{"compound": "a 5-atom Au cluster on monolayer 1T-HfS2", "system": "unreacted with the surface", "method": "rev-vdW-DF2", "remark": "the same calculation in r2SCAN+rVV10 missed its lab check; the flat form isn't level", "energy of the heaped or upright form less the flat-lying form [eV]": -0.58}
{"compound": "Si(100)-(2×1), with one H on each dimer atom", "system": "etch step (*Si)2(*SiH)SnF + HF(g) → (*Si)(*SiH)SnF2 + *SiH (HF breaking the Sn-Si back bond; Sn in place of the reacting Si atom), 1.18 nm² cell", "method": "transition-state theory on rev-vdW-DF2//r2SCAN+rVV10", "remark": "r2SCAN+rVV10 missed its lab check on barriers", "log10 of the reaction rate per free site in s⁻¹ from the gas phase at 1 Torr and 25 °C": -10.9, "log10 of the reaction rate per free site in s⁻¹ from the gas phase at 1 Torr and 250 °C": -4.9, "log10 of the reaction rate per free site in s⁻¹ from the gas phase at 1 Torr and 600 °C": -1.6, "log10 of the rate constant in s⁻¹ for reaction from the adsorbed state at 25 °C": -10.1, "log10 of the rate constant in s⁻¹ for reaction from the adsorbed state at 250 °C": -0.2, "log10 of the rate constant in s⁻¹ for reaction from the adsorbed state at 600 °C": 5.1}
{"compound": "otherwise clean Si(001)-2×1", "system": "reaction H* + H* → H2(g) (recombinative desorption) at facing atoms of two dimer rows (Ge-H and Ge-H), 2.36 nm² cell", "method": "rev-vdW-DF2//r2SCAN+rVV10", "remark": "r2SCAN+rVV10 missed its lab check on barriers; a bare dimer is flat rather than buckled in some state; a state with two lone dangling bonds may have a lower, spin-polarized form", "ΔE‡ [eV]": 1.64, "barrier for the back reaction of the adsorbed products [eV]": 0.27}
{"compound": "the reaction Nb(CH3)3Cl2(g) + 6 SiH2I2(g) → NbSi2(s) + 3 SiI4(g) + SiCl2(g) + 9/2 H2(g) + 3 CH4(g)", "method": "CCSD(T) with measured sublimation enthalpies and rev-vdW-DF2's formation energy of the solid", "ΔH_298K for the reaction [eV]": -3.83}
{"compound": "cubic ruthenium aluminide", "space_group": "Pm-3m", "system": "Co_Ru at the (112) APB, 1/2[11-1] translation, with the structure then moved off ideal parallel to the fault plane", "method": "PBEsol on r2SCAN geometries", "remark": "not checked against measurements; the guest's magnetic state differs between sites; this method finds another magnetic state", "segregation energy at the site closest to the fault plane (negative = bound) [eV]": 0.041}
{"compound": "interstitial C solute at the asymmetric 52.2° Σ75 (3 -4 0)/(2 -11 10) boundary in fcc Ir", "system": "160 sites prescreened with a machine-learned potential, this one at rank 3 from the most stable, 0.9 solute atoms per square nanometre", "method": "RPBE", "remark": "not checked against measurements", "energy change on moving the solute from its most stable site in bulk Ir to this site (negative if bound) [eV]": -1.51}
{"compound": "adsorbed Ru(C2H5)(CO)2 on Ru(0001)", "method": "rev-vdW-DF2", "adsorbate net charge from Bader charge analysis [e]": -0.35, "Δφ on adsorption at 1.02 nm² per adsorbate [eV]": -0.38, "top harmonic vibrational frequency of the adsorbed species [cm⁻¹]": 3071}
{"compound": "clean Mo(110)", "system": "O atom (bonded to C and Si, and to Mo of the surface) of intact adsorbed SiMe3(OEt), at a coverage of 0.89/nm²", "method": "RPBE ΔSCF on r2SCAN+rVV10 geometries", "remark": "not checked against measurements", "core-level O 1s binding-energy shift (relative to O bonded to C and Si in gaseous SiMe3(OEt), after adding the adsorbate-free surface's work function) [eV]": -0.01}